{"formula": "PtPdCu2", "sg": "Fm-3m, No. 225", "xc": "r2SCAN+SOC", "density of states within about 0.2 eV of the Fermi level [states/eV per atom]": 0.959, "mean Fermi velocity [10⁵ m/s]": 2.126}
{"formula": "cinnabar cadmium(II) telluride", "sg": "P3121, No. 152", "case": "Bi incorporated on the Te sublattice (Bi_Te), 1 in 12", "xc": "optB86b-vdW", "remark": "doubtful: it includes the strain energy of another functional's geometry", "substitution energy [eV]": 1.52}
{"formula": "fluorite plutonia", "xc": "r2SCAN meta-GGA", "largest spin moment on one atom [μB]": 4.203}
{"formula": "C11b Cr2Al", "sg": "I4/mmm", "case": "Ni substituting for Al, 11.1% Ni", "xc": "GAM", "density of states within about 0.4 eV of the Fermi level [states/eV per atom]": 0.925}
{"formula": "Ca4GaSb", "sg": "P4/mmm, No. 123", "case": "neutral Ca vacancy defect (Vac_Ca), 24-atom cell", "xc": "r2SCAN+SOC", "density of states within about 0.4 eV of the Fermi level [states/eV per atom]": 0.535}
{"formula": "Ga2MnWO8", "sg": "Cmmm, No. 65", "case": "Sn incorporated on the Ga sublattice (Sn_Ga), 1 in 8", "xc": "HISS", "computed widest gap near the Fermi level [eV]": 1.956, "computed gap between filled and empty levels [eV]": 0.000, "net spin moment of the cell [μB]": 13, "largest spin moment on one atom [μB]": 2.966}
{"formula": "Pt2Cu", "case": "(001) surface slab, about 11 Å thick, with Ni for the outermost Pt", "xc": "r2SCAN meta-GGA", "net magnetic moment [μB per atom]": 0.30}
{"formula": "Sc3RuCoAlGa3", "sg": "P-6, No. 174", "xc": "r2SCAN meta-GGA", "computed band gap [eV]": 0.00}
{"formula": "InGaSe2", "sg": "R3m, No. 160", "xc": "HSE06+D3(BJ)", "computed widest gap near the Fermi level [eV]": 1.344, "computed gap between filled and empty levels [eV]": 1.344}
{"formula": "Hf5Te4", "sg": "I4/m", "case": "(101) surface, 10.5 Å film", "xc": "HSE06 hybrid DFT", "work function [eV]": 3.61}
{"formula": "Sc3Ru3Ge2Si", "sg": "P-62m", "xc": "OFR2", "density of states within about 0.4 eV of the Fermi level [states/eV per atom]": 0.310}
{"formula": "SrPd4Si4", "sg": "I4/m, No. 87", "xc": "optB86b-vdW", "density of states within about 0.2 eV of the Fermi level [states/eV per atom]": 0.238}